DFT results

F-for-NH$_2$ exchanged GaN(10$\bar{1}$0) at 4.1 per nm², with one NH$_2$ on each top Ga and one H on each top N before the exchange, 0.99 nm² supercell by r2SCAN+rVV10 (remark: from a provisional projection) => initial-state average ICOHP of the back bonds to N left unbroken, for surface Ga that gains 1 added F neighbors -5.46 eV, ICOHP_avg,after of retained Ga–N back bonds for surface Ga coordinated by 1 added F -5.67 eV